DFT results

SevenNet-0 (machine-learned potential) gives PdCs2TeO6 (11-20) (P-3m1, No. 164) (12.8 Å thick layer) a surface energy of 0.16 J/m².

SCAN+rVV10 predicts that InNi2La (11-20) (R-3m, No. 166) (11.1 Å thick layer) (remark: doubtful: it includes the strain energy of another functional's geometry) has a surface energy of 1.38 J/m².

r2SCAN+D3(BJ)+SOC gives AgYMg2 (110) (F-43m, No. 216) (5.0 Å thick layer) (remark: doubtful: it includes the strain energy of another functional's geometry) a surface energy of 1.11 J/m².

PET-OMat-S (machine-learned potential) predicts that Al5Ag3 (110) (P4/mmm, No. 123) (10.1 Å thick layer) has a surface energy of 0.87 J/m².

r2SCAN+SOC gives Al3La3Si (010) (Imm2, No. 44) (8.8 Å thick layer) (remark: doubtful: it includes the strain energy of another functional's geometry) a surface energy of 1.19 J/m².

HSE06 gives AgPd2Ca2 (100) (Immm, No. 71) (8.9 Å thick layer) (remark: doubtful: it includes the strain energy of another functional's geometry) a surface energy of 0.87 J/m².

SevenNet-0 (machine-learned potential) predicts that Cr7Mo6 (10-11) (R-3m, No. 166) (4.1 Å thick layer) has a surface energy of 2.65 J/m².

PET-OMat-S (machine-learned potential) predicts that the (010) surface of In2SnBr2I2 (C2/m) (10.8 Å film) has a surface energy of 0.14 J/m².

PET-OMat-S+D3(BJ) (machine-learned potential) gives the (11-20) surface of BaSrPBr (R3m) (4.5 Å film) a surface energy of 0.62 J/m².

SevenNet-0 (machine-learned potential) gives Au2BaSi (110) (I41/amd, No. 141) (9.4 Å thick layer) a surface energy of 0.36 J/m².

LDA gives the (100) surface of Sr2CoPtO6 (I4/m) (10.5 Å film) (remark: doubtful: it includes the strain energy of another functional's geometry) a surface energy of 1.35 J/m².

optPBE-vdW gives the (10-10) surface of MgCu3Zn2 (P63/mmc) (10.8 Å film) (remark: doubtful: it includes the strain energy of another functional's geometry) a surface energy of 1.38 J/m².